DFT results

r2SCAN-L predicts that the lanthanum yttrium tantalum oxide LaYTa2O8 (#13) (superlattice period 2 + 2) has an average electron effective mass of 2.02 m₀.
DFT-r2SCAN predicts that Ti2AgAu (P2/m) (2 + 2 superlattice) has a crystallographic density Dx of 9.776 g/cm3, a mean nearest-neighbor separation of 2.821 Å, a lattice constant a of 4.980 Å, a b lattice parameter of 2.948 Å, a length of lattice vector c of 9.267 Å and a β (conventional cell) of 90.19 °.
DFT (LDA) gives L10 CoNi (superlattice period 1 + 1) an atomic volume of 10 Å³ per atom.
DFT-PBEsol predicts that the barium strontium carbide BaSrC4 (#12) (superlattice period 2 + 2) has a heat of formation of 0.1 eV atom⁻¹.